{"compound": "amorphous HfO₂ surface at a coverage of 6.7 OH per nm²", "system": "N atom (in C6H19AlN3; bonded to 2 C and Al, and to Hf of the surface) of reacted Al(NMe2)3 (turned into C6H19AlN3 (with H from the slab, on Hf and O)), coverage 0.84 × 10¹⁴ cm⁻²", "method": "r²SCAN ΔSCF on r²SCAN+rVV10 geometries", "remark": "its lab check passed, but had no case like this; one small patch, and a learned potential made the glass; other products may be lower", "N 1s binding energy (referenced to the vacuum level of the adsorbate-free surface, calibrated to one measured line) [eV]": 403.60}
{"compound": "bare cubic TaN(100), distorted", "system": "surface N atom (bonded to 4 Ta, and to Si of the adsorbate; 0.3 Å above the adsorbate-free surface's top heavy atom) beside intact adsorbed Si2Cl6, coverage 0.65 per nm²", "method": "r²SCAN ΔSCF on r²SCAN+rVV10 geometries", "remark": "its lab check passed, but had no case like this; the thin slab distorts; the surface is metastable, as it has a lower form; partly dissociated, with a bond stretched by over 18%; the slab is probably too thin, so it may be 0.4 eV off", "binding energy of the N 1s photoemission line (zero at the Fermi level, calibrated using one measured line) [eV]": 397.94, "N 1s binding energy shift relative to the substrate peak [eV]": -0.48, "initial-state term of ΔEB(N 1s) relative to the substrate line [eV]": -0.77, "final-state term of ΔEB(N 1s) relative to the substrate peak [eV]": 0.29}